Calculated properties

Ta15W in Pm-3m, Nb substituting for Ta (site 1 of 4), 1 in 30 / OFR2 (remark: doubtful: it includes the strain energy of another functional's geometry) / substitution energy 0.01 eV
La7Ir3 in P63mc, neutral Ir-on-La antisite defect (site 3 of 3), supercell size: 40 atoms, chemical potential limit: La-rich / PET-OMAD-S (machine-learned potential) / formation energy 2.60 eV
TaPdCu4 in F-43m, Pd-site Ag, sublattice concentration 1/4 / HSE06 / density of states within about 0.4 eV of the Fermi level 0.332 states/eV per atom
Ti2Pd9Ge in P4/mmm, neutral Ge monovacancy, 48-site supercell, all Δμ = 0 relative to the elemental phases / LDA (remark: doubtful: it includes the strain energy of another functional's geometry) / formation energy 2.65 eV
Nb3Cr (110) in Fm-3m, 11.2-Å-thick slab / HISS / computed band gap 0.00 eV
HgSe (mercury(II) selenide) in Pmn21, (100) surface, 3.9-Å-thick slab / r2SCAN / electron affinity 4.05 eV
Pd3Sn4 in R-3m / PBEsol / formation energy -0.49 eV/atom
La5PtZn4 in P4/mmm, (101) surface, 14.5 Å film / optB88-vdW (remark: doubtful: it includes the strain energy of another functional's geometry) / surface energy 1.09 J/m2
Be12Pd in I4/mmm, neutral Pd monovacancy, 52 atoms/cell / r²SCAN+SOC / density of states within about 0.4 eV of the Fermi level 0.171 states/eV per atom
LaAg4Al2, (100) film, about 10 Å thick (on the ordered crystal's own axes) / PBEsol (remark: doubtful) / density of states within about 0.2 eV of the Fermi level 0.526 states/eV per atom
Y4Pd3Cu in Pmm2, neutral Cu-on-Y antisite (next to 2 Cu and 5 Pd), 32-atom cell / r2SCAN / density of states within about 0.4 eV of the Fermi level 0.653 states/eV per atom
RuPdGa2, (110) slab, roughly 9 Å in thickness, outermost Ga sites occupied by In / HISS / computed band gap 0.00 eV